Simulation summary

* a shorted capacitor of polar (Pca21) Hf0.5Zr0.5O2 (001) between O-ended IrO2(100) electrodes, 8 cation planes thick, ordered alloy, rutile IrO2 strained to fit the film, abrupt single-domain model, polarization counted from cubic fluorite, with 1/2 O removed for each outermost cation at its top interface, polarized toward the top interface: r²SCAN+rVV10 (remark: not checked against measurements; the film became distorted at an interface) mean out-of-plane polar cation-anion offset in the bulk 0.29 Å